DFT (LDA) run on Sr3CoO6 (C2/m), on the lattice of Ba3CoO6 finished: DOS within ~0.2 eV of EF = 0.607 states/eV per atom, spin polarisation in the vicinity of the Fermi level = -95.95 %, maximum local spin moment = 1.399 μ_B
DFT (PBEsol) run on VNi (P4/mmm, #123) finished: DOS within ~0.2 eV of EF = 0.947 states/eV per atom, mean Fermi velocity ⟨vF⟩ = 3.527 10⁵ m/s, polycrystalline shear modulus in the Voigt-Reuss-Hill approximation = 95.24 GPa, E_VRH = 250.6 GPa, stiffness matrix element C11 = 416.6 GPa, stiffness matrix element C12 = 93.70 GPa
r2SCAN+SOC run on CaLaZn2As2 (P-3m1) (remark: doubtful: the average over energy may be far from the value at the Fermi level itself, and can even change the other way) finished: DOS within ~0.2 eV of EF = 0.496 states/eV per atom
hybrid DFT (HSE06) run on Cu3Zn2Al (Cmmm, #65), using the Au3Zn2Al cell parameters finished: DOS within ~0.2 eV of EF = 0.181 states/eV per atom
vdW-DF-C09 run on BaPdSn (P6_3/mmc, #194), using the BaCuSn cell parameters finished: DOS within ~0.2 eV of EF = 1.019 states/eV per atom
DFT (r2SCAN) run on Ta2AlCo5 (C222, #21), under uniaxial strain of +2.4% in the [100] direction, other dimensions fixed finished: DOS within ~0.2 eV of EF = 0.550 states/eV per atom, spin polarisation in the vicinity of the Fermi level = -34.62 %, maximum local spin moment = 1.606 μ_B, energy difference ΔE with respect to the unstrained lattice = 7.156 meV/atom, applied uniaxial stress (σ > 0 for tension) = 7.608 GPa
N12-SX run on VMo (Cmmm, #65), using the VAl cell parameters finished: DOS within ~0.2 eV of EF = 0.711 states/eV per atom, mean Fermi velocity ⟨vF⟩ = 6.306 10⁵ m/s
HISS run on tetragonal FeSi2, (001) biaxial strain, ε = -2.4% finished: DOS within ~0.2 eV of EF = 0.190 states/eV per atom, mean Fermi velocity ⟨vF⟩ = 3.869 10⁵ m/s, energy difference ΔE with respect to the unstrained lattice = 22.65 meV/atom, average in-plane stress (tensile positive) = -13.44 GPa
vdW-DF2 run on NbW4Mo (C2/m, #12) finished: DOS within ~0.2 eV of EF = 0.438 states/eV per atom
SG4 run on MgAgO2 (Cmmm, #65) finished: DOS within ~0.2 eV of EF = 0.252 states/eV per atom
hybrid DFT (HSE06) run on HfWGa4 (F-43m, #216) finished: DOS within ~0.2 eV of EF = 0.646 states/eV per atom
AM05 run on AlB2-type YSi2, +0.8% [0001] uniaxial strain finished: DOS within ~0.2 eV of EF = 0.579 states/eV per atom, mean Fermi velocity ⟨vF⟩ = 7.008 10⁵ m/s